Computed values

compound & space group & system & theory & bulk modulus [GPa] \\
\hline
NaSbF$_6$ & Fm$\bar{3}$m & - & PBE & 20 \\
Gd7Pt6Bi7 & R3 & - & r²SCAN & 86 \\
TmPd3In2 & P-3m1 & - & PBE & 111 \\
ZrAl$_3$C$_3$ & P$\bar{6}$m2 & - & r²SCAN & 191 \\
LiRh$_2$Si$_2$ & P4/mbm & - & r²SCAN & 180 \\
ScNiIrSi$_3$ & I4/mmm & - & r²SCAN & 169 \\
ScSCl & F$\bar{4}$3m & non-spin-polarized & r²SCAN+rVV10 & 31 \\
PbF$_3$ & R$\bar{3}$ & - & r²SCAN & 9 \\
OsSiSe & P2$_1$/c & - & r²SCAN & 166 \\
Mg$_3$Pd$_4$Pt$_2$Cu$_3$ & Pmmm & non-spin-polarized & r²SCAN & 147 \\
Cr$_3$GeN & Pmc2$_1$ & - & r²SCAN & 117 \\
SrCa$_2$Mn$_2$O$_7$ & I4/mmm & - & r²SCAN & 169 \\